The initial uptake of TiCl4 with no inhibitor on bare Mo(110) versus amorphous TiO2 with 4.1 OH per nm² (precursor at 10 Pa) was studied in transition-state theory on r2SCAN+rVV10 (no better than guessing on published processes) (remark: this method missed its lab check on sticking probabilities; first steps on ideal surfaces, not a film's selectivity; one patch of a glass that a learned potential made; this approach missed its lab check on selectivity; uptake on Mo(110) may be too high; uptake on TiO2 may be too high), where its log10[uptake rate on Mo(110) / uptake rate on TiO$_2$] at 150 °C equals 0.0, its log10[uptake rate on Mo(110) / uptake rate on TiO$_2$] at 250 °C equals 0.0 and its log10[uptake rate on Mo(110) / uptake rate on TiO$_2$] at 350 °C equals 0.0.